Computed values

An O atom (bonded to 2 In and 1 Ga; 2.80 Å from the defect) at interstitial H (charge -1; as H on metal; nearest metals In at 1.9 Å, In at 2.1 Å, Ga at 3.1 Å, Zn at 3.3 Å and Zn at 3.5 Å) in low-density non-crystalline InGaZnO4 (mass density 5.24 g/cm³) was studied in LAK on r²SCAN geometries (remark: such values missed their lab check; a learned potential made the glass; usually not the lowest form at this charge), where its NQCC C_Q for ¹⁷O equals 4.83 MHz.